DFT results

Compound; Symmetry; Case; experimental value; Theory; Remark; Result
diamond (C); -; -; band gap = 5.5 eV (diamond, bulk); DFT-HSE06; -; theoretical VBM–CBM gap 5.33 eV
Sr2TiRuO6; P4/mmm, tetragonal; -; -; DFT-r2SCAN; doubtful; spin polarization P close to the Fermi level -90.02 %
Ti4VCN4; R3m; -; -; WC; -; theoretical VBM–CBM gap 0.00 eV
Li5V8O16; P-1, triclinic; -; -; PBE+U; -; "unit-cell parameter a 5.968 Å; b lattice parameter 6.764 Å; lattice parameter c 7.936 Å"
Au2Na; Fd-3m, cubic; -; -; PET-MAD-S 1.6 (machine-learned potential); -; bulk modulus 74 GPa
trigonal K3NaCr2O8; -; uniaxially strained by +3% along [0001], zero transverse strain; -; DFT-r2SCAN; doubtful; electron effective mass m* 5.40 m_0
GaAl5N6; P31m, trigonal; +2% (11-20) biaxial strain, out-of-plane dimension fixed; -; HSE06@PBE; -; theoretical VBM–CBM gap 4.61 eV
Ca2BiNbO6; Pmm2, orthorhombic; -; -; SevenNet-0 (machine-learned potential); -; frequency of the lowest Γ-point optical mode (negative values denote imaginary frequencies) -152.5 1/cm
MgZnO2; P3m1, trigonal; (0001) in-plane biaxial strain of +0.8%; -; RPBE; -; frequency of the lowest Γ-point optical mode (negative values denote imaginary frequencies) 124.3 1/cm
Cd3S2Te; I-4m2; -; -; DFT-PBE; -; bulk modulus 46 GPa
Ti3Ta2Nb3C4; P3m1; -; -; AM05; -; electronic density of states near the Fermi level (within about 0.4 eV) 0.702 states/eV per atom
CoNiB2; P21/m, monoclinic; uniaxially strained by -2.4% along [001], zero transverse strain; -; DFT (LDA); -; electronic density of states near the Fermi level (within about 0.2 eV) 0.454 states/eV per atom